Calculated properties

4H-SiC (space group P63mc), interstitial Mo, 4H polytype, charge +3, spin 3/2, about C3v symmetry, nucleus: C with 4 Si at 1.76 to 1.89 Å, 4.02 Å from the atom with the most spin, mean of 3 alike / DD-PBE0 on HSE06 geometries (remark: the ground state is unsure) / A_iso(¹³C) 3.26 MHz / dipolar part of the ¹³C hyperfine interaction, (A∥ − A_iso)/2 1.03 MHz / Voronoi spin population of the atom 0.025 electrons